{"formula": "amorphous In-Ga-O with In:Ga = 1:1", "case": "Ga atom (neighbours O at 1.90, 1.92, 1.94 and 1.97 Å; H at 1.68 Å; nearest metal Ga at 3.11 Å; 1.68 Å from the defect) at an O vacancy holding two H (charge 0; as two H on metals; the missing O was bonded to 1 In and 2 Ga; nearest metals Ga at 1.8 Å, In at 2.1 Å, Ga at 2.9 Å, Ga at 3.0 Å and Ga at 3.3 Å)", "xc": "r²SCAN ΔSCF", "remark": "not checked against measurements; a learned potential made the glass; includes a lasting rearrangement of the glass", "gallium 2p core-level binding energy minus its mean value in the film without defects [eV]": -0.43}
{"formula": "F-substituted, initially bare wurtzite ZnO(10-10) (3.0 O nm⁻² removed, 2 F added per O removed)", "case": "1.34 nm² cell", "xc": "rev-vdW-DF2//r²SCAN+rVV10", "shift of the vacuum level from the unmodified surface, relative to the potential deep in the slab [eV]": 0.87}
{"formula": "monoclinic As2Se3", "case": "Si_As defect, on the 4e site with 3 Se neighbours at a mean 2.42 Å", "xc": "G0W0 from r²SCAN + r²SCAN+rVV10 relaxation energies", "remark": "a charge may not be stable; not converged with the cell's size; not checked against measurements", "(+/0) thermodynamic transition level above the valence band edge [eV]": 1.33, "(0/-) thermodynamic transition level above the valence band edge [eV]": 1.25}
{"formula": "AlSb", "sg": "F-43m", "case": "Ti on Al's site", "xc": "HSE06", "remark": "this method missed its lab check on levels", "E_ZPL (hole capture, initial charge -1) [eV]": 0.94}